{"compound": "FeAl3Si2(001)/ZnAl2Te4(100)", "method": "r2SCAN+rVV10", "shortest nearest-neighbour distance across the interface [Å]": 2.58, "interface dipole barrier [eV]": -0.71}